r2SCAN run on MgFe4Rh5 (110) surface (space group P4/mmm), d_slab = 8.4 Å finished: density of states within about 0.2 eV of the Fermi level = 0.436 states/eV per atom, spin polarisation near the Fermi level = -51.07 %, largest spin moment on one atom = 3.478 μB
HSE12s run on Zr3PtCu2Al3 (space group P-62m) finished: density of states within about 0.2 eV of the Fermi level = 0.388 states/eV per atom
r2SCAN+rVV10 run on NbNiCuAl (110) surface (space group F-43m), d_slab = 8.5 Å finished: density of states within about 0.2 eV of the Fermi level = 0.501 states/eV per atom
PBEsol run on BaInP (110) surface (space group P4/nmm), d_slab = 9.6 Å finished: density of states within about 0.2 eV of the Fermi level = 0.283 states/eV per atom
HSE12s run on Mg3Zr2 (10-11) surface (space group R-3m), d_slab = 11.0 Å finished: density of states within about 0.2 eV of the Fermi level = 0.693 states/eV per atom
r2SCAN run on TaNb2Ge2 (space group P4/mbm), (100) surface, 3.4 Å film finished: density of states within about 0.2 eV of the Fermi level = 0.928 states/eV per atom
HISS run on WTaAs3 (space group C2/m) finished: density of states within about 0.2 eV of the Fermi level = 0.270 states/eV per atom
HSE06 run on CaCo2P2 (space group P4/nmm), (100) surface, 11.5 Å film finished: density of states within about 0.2 eV of the Fermi level = 0.321 states/eV per atom
HSE06 run on Sc5RhGa4 (space group P4/mmm) (remark: doubtful) finished: density of states within about 0.2 eV of the Fermi level = 0.332 states/eV per atom
r2SCAN run on Hf2TaNbGe2 (100) surface (space group Immm), d_slab = 3.8 Å finished: density of states within about 0.2 eV of the Fermi level = 1.331 states/eV per atom
PBEsol run on B2 YAl (110) surface, d_slab = 7.6 Å finished: density of states within about 0.2 eV of the Fermi level = 1.095 states/eV per atom
PBEsol run on YScAgCu, slab model of the (110) surface, thickness ~10 Å, La replacing the outermost Y atoms finished: density of states within about 0.2 eV of the Fermi level = 0.938 states/eV per atom